r2SCAN gives an O atom (bonded to 2 In and 2 Zn at 1.92 to 2.10 Å) in amorphous indium-zinc oxide (1:3 In:Zn) (quenched structure 5, no defects) (remark: such values missed their lab check; a learned potential made the glass) a ¹⁷O NMR quadrupolar coupling parameter C_Q of 1.97 MHz and an EFG tensor asymmetry of 0.52.

LAK on r²SCAN geometries gives an O atom (bonded to 3 In and 1 Zn; 2.87 Å from the defect) at interstitial H (charge +1; as a hydroxyl; nearest metals In at 2.6 Å, Ga at 2.6 Å, In at 2.7 Å, In at 3.1 Å and In at 3.2 Å) in amorphous In-Ga-Zn oxide (In:Ga:Zn = 2:1:3) (remark: such values missed their lab check; a learned potential made the glass; includes a lasting rearrangement of the glass) a ¹⁷O NMR quadrupolar coupling parameter C_Q of 2.13 MHz.